Calculated properties

formula, space group, theory, remark, highest zone-center phonon [cm⁻¹]
C₈H₆Se₂, P2₁/c, r2SCAN+D3(BJ), without LO-TO splitting, 3238